Simulation summary

When the initial uptake of bis(cyclopentadienyl)nickel with no inhibitor on bare TiN(100) versus amorphous Si3N4 with 4.3 NH2 and 4.3 NH per nm² (precursor at 10 Pa) is calculated with transition-state theory on rev-vdW-DF2//r2SCAN+rVV10 (no better than guessing on published processes) (remark: this method missed its lab check on sticking probabilities; first steps on ideal surfaces, not a film's selectivity; one patch of a glass that a learned potential made; the slab has a lower form; this approach missed its lab check on selectivity; uptake on Si3N4 may be too low; uptake on TiN(100) may be too high), the log10 of the uptake rate on TiN(100) over that on Si3N4 (150 °C) is 12.4, the log10 of the uptake rate on TiN(100) over that on Si3N4 (250 °C) is 11.2 and the log10 of the uptake rate on TiN(100) over that on Si3N4 (350 °C) is 10.4.